We ran RPBE//rev-vdW-DF2 on SiHOC(CH3)(CHC(CH3)(O))(a) → SiOC(CH3)(CHC(CH3)(O))(a) + H(a) on ruthenium(0001) (remark: not checked against measurements) and found that its reaction energy (each species adsorbed separately) is -0.16 eV.
When the Br-transfer step from adsorbed CH3Br to the Mo(111) surface, CH3Br* → CH3* + Br* is calculated with r2SCAN+rVV10//rev-vdW-DF2 (remark: not checked against measurements), the reaction energy (each species adsorbed separately) is -2.66 eV.